Within PBEsol on HSE06 geometries, Pt on Si's site next to Sb on Si's site in diamond cubic Si (space group Fd-3m) (charge 0, spin 1/2, about Cs symmetry, nucleus: Sb with 3 Si at 2.52 to 2.53 Å and 1 Pt at 2.55 Å, part of the defect, 2.55 Å from the atom with the most spin) (remark: the isotropic part lacks core polarization; in a test radical the isotropic part was over 25% off the all-electron value) is found to have a ¹²¹Sb Fermi contact hyperfine constant of -25.6 MHz and an anisotropic HFCC A_dip(¹²¹Sb) (with A∥ = A_iso + 2A_dip) of -2.49 MHz.
A complex of a P substitutional on Ge and a Sb substitutional on Si (P_Ge–Sb_Si) in zinc-blende SiGe (an ordered alloy, charge +1, spin 1/2, about C3v symmetry, nucleus: Sb with 3 Ge at 2.61 Å and 1 P at 2.76 Å, part of the defect, 2.76 Å from the atom with the most spin) was studied in DD-PBE0 on HSE06 geometries (remark: the isotropic part lacks core polarization), where its ¹²¹Sb Fermi contact hyperfine constant equals 2777 MHz and its anisotropic HFCC A_dip(¹²¹Sb) (with A∥ = A_iso + 2A_dip) equals 112 MHz.
Within DD-PBE0 on HSE06 geometries, a Sb substitutional on Y (Sb_Y) in cubic yttrium oxide (charge +1, spin 1/2, on the Y site with 6 O at a mean 2.28 Å, about C3 symmetry, nucleus: Sb with 6 O at 2.12 to 2.22 Å, part of the defect and with the most spin) (remark: this charge is never the stable one; the isotropic part lacks core polarization) is found to have a ¹²¹Sb Fermi contact hyperfine constant of 15799 MHz and an anisotropic HFCC A_dip(¹²¹Sb) (with A∥ = A_iso + 2A_dip) of 22.5 MHz.